Calculated properties

Q: What does r²SCAN give for tetragonal Rh₅Cu₂SiB₂ (P4/mbm, No. 127)?
A: The volume is 11.8 Å3/atom.

Q: What does r²SCAN give for triclinic RbAuSiH₆ (P1, No. 1)?
A: The r2SCAN band gap before spin-orbit correction is 4.33 eV.

Q: What does r²SCAN give for GdNiSi2 (Cmcm)?
A: The max. atomic-sphere spin moment ms is 7.08 μB.

Task: estimate the HSE result for rhombohedral SrIn₂SnBr₆ (R3, No. 146).
Answer: calculated minimum direct band gap 3.31 eV, calculated fundamental gap including spin–orbit effects 3.26 eV and calculated direct gap Eg,dir with spin-orbit coupling included 3.26 eV